First-principles data

At the PET-OMat-S (machine-learned potential) level, Mo_{Nb} in Au1 Nb1 in Cmme, no. 67 (on 1 of 16 sublattice sites) shows a substitution energy E_sub of 0.40 eV.

According to HSE06, Hf2 Mo1 Si2 Ta1(010) surface in Pmc21, no. 26 (d_slab = 16.5 Å) has a theoretical band gap of 0.00 eV.

At the r²SCAN level, neutral H_{i} in O1 Sc6 Sn2 in P-3m1, no. 164 (calculated in a cell of 27 atoms) shows a N(E) within ~0.4 eV of E_F of 1.018 states/eV per atom.

At the HSE06 level, ordered Si0.5Sn0.5(100) surface in C2, no. 5 (H-passivated thin film, t = 3.8 Å) shows an electron affinity χ of 2.39 eV.